Calculated properties

Compound & Symmetry & Case & Theory & Result \\
\hline
SrAuScTe3 & Cmcm & 197Au Mössbauer spectrum & r2SCAN+rVV10 & quadrupole splitting (Au) 0.74 mm/s; field gradient Vzz (Au) 6.64 ×10²¹ V/m²; field gradient's asymmetry (Au) 0.54 \\
Sr$_2$Au$_2$In$_3$ & C2/m & Mössbauer hyperfine parameters of 197Au & r2SCAN & quadrupole splitting (Au) 1.20 mm/s; field gradient Vzz (Au) 10.7 ×10²¹ V/m²; field gradient's asymmetry (Au) 0.56 \\
Sc$_5$Mg$_2$Ir$_2$Pd & P4/mbm & Mössbauer hyperfine parameters of 193Ir & r2SCAN & quadrupole splitting (Ir) -3.24 mm/s; field gradient Vzz (Ir) -19.7 ×10²¹ V/m²; field gradient's asymmetry (Ir) 0.63 \\
Hf$_2$AuIn & P4/mmm & Mössbauer hyperfine parameters of 197Au & r2SCAN & quadrupole splitting (Au) -2.38 mm/s; field gradient Vzz (Au) -22.5 ×10²¹ V/m²; field gradient's asymmetry (Au) 0.00 \\
SrPdAuZn & R3m & Mössbauer hyperfine parameters of 197Au & r2SCAN & quadrupole splitting (Au) 2.42 mm/s; field gradient Vzz (Au) 22.8 ×10²¹ V/m²; field gradient's asymmetry (Au) 0.00 \\
V6AuGa & C2/m & 197Au Mössbauer spectrum & r2SCAN & quadrupole splitting (Au) 1.40 mm/s; field gradient Vzz (Au) 13.2 ×10²¹ V/m²; field gradient's asymmetry (Au) 0.04 \\
ReIr & P-6m2 & Mössbauer hyperfine parameters of 193Ir & r2SCAN & quadrupole splitting (Ir) -2.14 mm/s; field gradient Vzz (Ir) -13.9 ×10²¹ V/m²; field gradient's asymmetry (Ir) 0.00 \\
Sr3IrN3 & P63/m & 193Ir Mössbauer spectrum & r2SCAN & quadrupole splitting (Ir) -0.60 mm/s; field gradient Vzz (Ir) -3.86 ×10²¹ V/m²; field gradient's asymmetry (Ir) 0.04 \\